{"compound": "triclinic MgPb3S3Se", "space_group": "#1", "system": "neutral Pb vacancy (VPb) (site 1 of 3), calculated in a cell of 32 atoms", "method": "r²SCAN", "avg. 1NN radial relaxation around the defect (+ outward, − inward) [Å]": 0.093, "maximum host-atom displacement [Å]": 0.141}
{"compound": "Cu3PS4", "space_group": "P-43m", "system": "neutral Cu vacancy, 32-atom cell", "method": "r²SCAN", "avg. 1NN radial relaxation around the defect (+ outward, − inward) [Å]": -0.067, "maximum host-atom displacement [Å]": 0.106}
{"compound": "tetragonal Al2PAs", "space_group": "#115", "system": "neutral As antisite on the P site (AsP), calculated in a cell of 32 atoms", "method": "r²SCAN", "avg. 1NN radial relaxation around the defect (+ outward, − inward) [Å]": 0.061, "maximum host-atom displacement [Å]": 0.061}
{"compound": "rhombohedral Ga8NP7", "space_group": "#146", "system": "neutral P vacancy (VP) (site 3 of 3), calculated in a cell of 32 atoms", "method": "r²SCAN", "avg. 1NN radial relaxation around the defect (+ outward, − inward) [Å]": -0.005, "maximum host-atom displacement [Å]": 0.782}
{"compound": "MgCdZnO3", "space_group": "P-4m2", "system": "neutral O vacancy (next to 2 Cd and 2 Zn), 48-atom cell", "method": "r²SCAN", "avg. 1NN radial relaxation around the defect (+ outward, − inward) [Å]": -0.194, "maximum host-atom displacement [Å]": 0.325}
{"compound": "tetragonal In12SnBi3", "space_group": "#123", "system": "neutral In vacancy (VIn) (site 1 of 5), calculated in a cell of 32 atoms", "method": "GGA-PBEsol", "avg. 1NN radial relaxation around the defect (+ outward, − inward) [Å]": -0.093, "maximum host-atom displacement [Å]": 0.239}
{"compound": "orthorhombic MgRuNiGa", "space_group": "#47", "system": "neutral Ru antisite on the Mg site (RuMg), calculated in a cell of 32 atoms", "method": "r²SCAN", "avg. 1NN radial relaxation around the defect (+ outward, − inward) [Å]": -0.023, "maximum host-atom displacement [Å]": 0.073}
{"compound": "tetragonal ScAgCr2O8", "space_group": "#119", "system": "neutral O vacancy (VO) (3-fold site), calculated in a cell of 36 atoms", "method": "r²SCAN", "avg. 1NN radial relaxation around the defect (+ outward, − inward) [Å]": 0.015, "maximum host-atom displacement [Å]": 1.857}
{"compound": "triclinic Pb2Sn8Se5Te5", "space_group": "#1", "system": "neutral Pb vacancy (VPb) (next to 6 Se), calculated in a cell of 40 atoms", "method": "r²SCAN", "avg. 1NN radial relaxation around the defect (+ outward, − inward) [Å]": 0.050, "maximum host-atom displacement [Å]": 0.290}
{"compound": "orthorhombic La2AgSi3", "space_group": "#69", "system": "neutral La vacancy (VLa) (next to 2 Ag and 10 Si), calculated in a cell of 24 atoms", "method": "r²SCAN", "avg. 1NN radial relaxation around the defect (+ outward, − inward) [Å]": -0.003, "maximum host-atom displacement [Å]": 0.077}
{"compound": "orthorhombic W2MoCo3", "space_group": "#25", "system": "neutral Mo vacancy (VMo), calculated in a cell of 36 atoms", "method": "r²SCAN", "avg. 1NN radial relaxation around the defect (+ outward, − inward) [Å]": -0.091, "maximum host-atom displacement [Å]": 0.201}
{"compound": "ScPdP", "space_group": "Pnma", "system": "neutral Pd-on-Sc antisite, 24-atom cell", "method": "r²SCAN", "avg. 1NN radial relaxation around the defect (+ outward, − inward) [Å]": -0.004, "maximum host-atom displacement [Å]": 0.126}
{"compound": "orthorhombic MnFe2Co8Ni", "space_group": "#35", "system": "neutral Co vacancy (VCo) (next to 11 Co and 1 Ni), calculated in a cell of 36 atoms", "method": "r²SCAN", "remark": "doubtful: the cells may differ in a second way, such as a distortion that only some of them made, so their differences needn't come from the stated change", "avg. 1NN radial relaxation around the defect (+ outward, − inward) [Å]": -0.042, "maximum host-atom displacement [Å]": 0.233}
{"compound": "tetragonal Sc3ZrPd12", "space_group": "#123", "system": "neutral Zr antisite on the Pd site (ZrPd) (site 2 of 5), calculated in a cell of 32 atoms", "method": "r²SCAN", "avg. 1NN radial relaxation around the defect (+ outward, − inward) [Å]": 0.021, "maximum host-atom displacement [Å]": 0.062}
{"compound": "tetragonal PtCu6", "space_group": "#139", "system": "neutral Pt vacancy (VPt), calculated in a cell of 35 atoms", "method": "r²SCAN", "avg. 1NN radial relaxation around the defect (+ outward, − inward) [Å]": -0.063, "maximum host-atom displacement [Å]": 0.092}
{"compound": "orthorhombic Zr4C3O", "space_group": "#65", "system": "neutral C vacancy (VC) (site 2 of 2), calculated in a cell of 32 atoms", "method": "r²SCAN", "avg. 1NN radial relaxation around the defect (+ outward, − inward) [Å]": 0.083, "maximum host-atom displacement [Å]": 0.109}
{"compound": "Zr8C4N3O", "space_group": "R-3m", "system": "neutral Zr vacancy (next to 3 C and 3 N), 32-atom cell", "method": "r²SCAN", "avg. 1NN radial relaxation around the defect (+ outward, − inward) [Å]": 0.109, "maximum host-atom displacement [Å]": 0.132}
{"compound": "tetragonal Ru2FeAl", "space_group": "#123", "system": "neutral Fe antisite on the Al site (FeAl), calculated in a cell of 32 atoms", "method": "r²SCAN", "avg. 1NN radial relaxation around the defect (+ outward, − inward) [Å]": -0.010, "maximum host-atom displacement [Å]": 0.011}
{"compound": "tetragonal YTi2Rh2", "space_group": "#139", "system": "neutral Y vacancy (VY), calculated in a cell of 25 atoms", "method": "r²SCAN", "avg. 1NN radial relaxation around the defect (+ outward, − inward) [Å]": 0.002, "maximum host-atom displacement [Å]": 0.119}
{"compound": "Al6PAs3Sb2", "space_group": "Pm", "system": "neutral As vacancy (site 2 of 3), 24-atom cell", "method": "r²SCAN", "avg. 1NN radial relaxation around the defect (+ outward, − inward) [Å]": -0.119, "maximum host-atom displacement [Å]": 0.727}
{"compound": "rhombohedral Ni2CuAl5", "space_group": "#160", "system": "neutral Al vacancy (VAl) (site 2 of 5), calculated in a cell of 32 atoms", "method": "r²SCAN", "avg. 1NN radial relaxation around the defect (+ outward, − inward) [Å]": -0.015, "maximum host-atom displacement [Å]": 0.041}
{"compound": "triclinic GaAl4As2Sb3", "space_group": "#1", "system": "neutral Sb vacancy (VSb) (next to 4 Al), calculated in a cell of 40 atoms", "method": "r²SCAN", "avg. 1NN radial relaxation around the defect (+ outward, − inward) [Å]": -0.254, "maximum host-atom displacement [Å]": 0.672}
{"compound": "trigonal La3FeAl3Si2", "space_group": "#157", "system": "neutral Al vacancy (VAl), calculated in a cell of 27 atoms", "method": "r²SCAN", "avg. 1NN radial relaxation around the defect (+ outward, − inward) [Å]": 0.200, "maximum host-atom displacement [Å]": 0.302}
{"compound": "tetragonal Y2Ni4AuAs3", "space_group": "#115", "system": "neutral Y vacancy (VY), calculated in a cell of 30 atoms", "method": "r²SCAN", "avg. 1NN radial relaxation around the defect (+ outward, − inward) [Å]": -0.004, "maximum host-atom displacement [Å]": 0.126}